[DD-PBE0 on HSE06 geometries] wurtzite aluminum nitride, oxygen–lithium complex (O_N–Li_Al), charge +1, spin 1, about Cs symmetry, nucleus: Al with 4 N at 1.87 to 1.89 Å, 1.89 Å from the atom with the most spin, mean of 2 alike, the higher in isotropic coupling's size of 2 such (remark: the isotropic part lacks core polarization): ²⁷Al Fermi contact coupling A_iso = -13.3 MHz, b(²⁷Al) = (A∥ − A_iso)/2 = 0.46 MHz
[PBEsol on HSE06 geometries] alpha-aluminium oxide (No. 167), zinc–carbon complex (Zn_Al–C_O), charge +2, spin 1/2, about C1 symmetry, nucleus: Al with 5 O at 1.84 to 1.99 Å and 1 C at 2.18 Å, 2.18 Å from the atom with the most spin (remark: the isotropic part lacks core polarization): ²⁷Al Fermi contact coupling A_iso = 25.1 MHz, b(²⁷Al) = (A∥ − A_iso)/2 = 5.59 MHz